Calculated properties

Calculations on intermetallic Mg₇Pt₂Au₂ (space group No. 44) with r2SCAN yield a ratio of the two largest principal plasma energies (smaller/larger) of 0.90, a solar absorptivity of a planar surface of 25 %, a visible light transmittance of a film 10 nm thick of 30 %, a negative of the ratio of the real to the imaginary part of the permittivity at 633 nm of 1.15, a reflectance R at λ = 633 nm of 73 % and a reflectance contrast between polarisations at 633 nm of 9 points.
With r2SCAN, we obtain for intermetallic Pd₄Zn (space group No. 166) a ratio of the two largest principal plasma energies (smaller/larger) of 1, a solar absorptivity of a planar surface of 29 %, a visible light transmittance of a film 10 nm thick of 25 %, a negative of the ratio of the real to the imaginary part of the permittivity at 532 nm of 0.66, a reflectance R at λ = 532 nm of 64 % and a reflectance contrast between polarisations at 532 nm of 7 points.
With r2SCAN, we obtain for CSe₂Ti₆ (space group No. 189) a ratio of the two largest principal plasma energies (smaller/larger) of 0.86, a solar absorptivity of a planar surface of 41 %, a visible light transmittance of a film 200 nm thick of 0.00 %, a negative of the ratio of the real to the imaginary part of the permittivity at 555 nm of 0.13, a reflectance R at λ = 555 nm of 58 % and a reflectance contrast between polarisations at 555 nm of 1 points.
Calculations on intermetallic Rh₄Cu (space group No. 166) with r2SCAN yield a ratio of the two largest principal plasma energies (smaller/larger) of 1, a solar absorptivity of a planar surface of 18 %, a visible light transmittance of a film 10 nm thick of 13 %, a negative of the ratio of the real to the imaginary part of the permittivity at 633 nm of 1.18, a reflectance R at λ = 633 nm of 81 % and a reflectance contrast between polarisations at 633 nm of 1 points.
Calculations on intermetallic Sc₄Pt₃Ga (space group No. 166) with r2SCAN yield a ratio of the two largest principal plasma energies (smaller/larger) of 1, a solar absorptivity of a planar surface of 40 %, a visible light transmittance of a film 10 nm thick of 50 %, a negative of the ratio of the real to the imaginary part of the permittivity at 633 nm of 0.49, a reflectance R at λ = 633 nm of 52 % and a reflectance contrast between polarisations at 633 nm of 2 points.
With r2SCAN, we obtain for TiW₃N₄ (titanium tungsten nitride) (space group No. 221) a ratio of the two largest principal plasma energies (smaller/larger) of 1, a solar absorptivity of a planar surface of 10 %, a visible light transmittance of a film 10 nm thick of 26 %, a negative of the ratio of the real to the imaginary part of the permittivity at 633 nm of 3.98, a reflectance R at λ = 633 nm of 92 % and a reflectance contrast between polarisations at 633 nm of 0 points.
Calculations on TaNb3C4 (space group Cmmm) with r2SCAN yield a ratio of the two largest principal plasma energies (smaller/larger) of 0.98, a solar absorptivity of a planar surface of 36 %, a visible light transmittance of a film 10 nm thick of 43 %, a negative of the ratio of the real to the imaginary part of the permittivity at 633 nm of 0.42, a reflectance R at λ = 633 nm of 53 % and a reflectance contrast between polarisations at 633 nm of 1 points.
With r2SCAN+rVV10, we obtain for intermetallic Zr₂ZnAl₃ (space group No. 166) a ratio of the two largest principal plasma energies (smaller/larger) of 1, a solar absorptivity of a planar surface of 45 %, a visible light transmittance of a film 10 nm thick of 19 %, a negative of the ratio of the real to the imaginary part of the permittivity at 1550 nm of 0.00, a reflectance R at λ = 1550 nm of 58 % and a reflectance contrast between polarisations at 1550 nm of 5 points.